First-principles data

monoclinic ScCuSeS [No. 12] was studied in HSE06, where its theoretical band gap equals 1.79 eV.

Within HSE06, BaCd2Sb2 [P-3m1] is found to have a theoretical band gap of 0.48 eV.

RbNbO3 [P4mm] was studied in r2SCAN, where its theoretical band gap equals 2.10 eV.

Within HSE06 with spin-orbit coupling, KBe4As3 [P4/mmm] is found to have a theoretical band gap of 0.89 eV.

Within G0W0 with spin-orbit coupling, Ca3In2N4 [C2/c] is found to have a theoretical band gap of 2.01 eV.

tetragonal CuKI2 [No. 140] was studied in HSE06, where its theoretical band gap equals 3.76 eV.

Within r2SCAN+rVV10, monoclinic BiI2Br [No. 12] is found to have a theoretical band gap of 2.09 eV.

orthorhombic AuSc2 [No. 62] was studied in r2SCAN, where its theoretical band gap equals 0.00 eV.